Compound, Functional, Remark, Result
Ti(CH2)(CH3) adsorbed on Si-terminated TiSi(210) (axes b < c < a), rev-vdW-DF2, -, "r_max(C–H), adsorbate-internal bonds 1.16 Å"
CH₄ adsorbed on the (110) facet of tetragonal-phase MoSi₂ terminated by molybdenum and silicon, rev-vdW-DF2, -, "r_max(C–H), adsorbate-internal bonds 1.12 Å"
"Ni(CH₂CHCH) on Ni-terminated δ-Ni₂Si(100), indexed with b < a < c", rev-vdW-DF2, -, "r_max(C–H), adsorbate-internal bonds 1.14 Å; d_C–C of the adsorbed species 1.43 Å"
C₂H₆ on the mixed aluminum/cobalt-terminated CoAl (110) surface, rev-vdW-DF2, -, "r_max(C–H), adsorbate-internal bonds 1.11 Å; d_C–C of the adsorbed species 1.52 Å"
CH₃Cl on the mixed nickel/silicon-terminated NiSi (111) surface, rev-vdW-DF2, -, "r_max(C–H), adsorbate-internal bonds 1.10 Å; adsorbate C–Cl bond length 1.81 Å"
C₂H₆ on the mixed hafnium/nitrogen-terminated HfN (100) surface, rev-vdW-DF2, the program warned about an electronic state, "r_max(C–H), adsorbate-internal bonds 1.11 Å; d_C–C of the adsorbed species 1.53 Å"
C₂H₆ adspecies on the Si-terminated (011) surface of IrSi (cell axes b < a < c), rev-vdW-DF2, -, "r_max(C–H), adsorbate-internal bonds 1.11 Å; d_C–C of the adsorbed species 1.52 Å"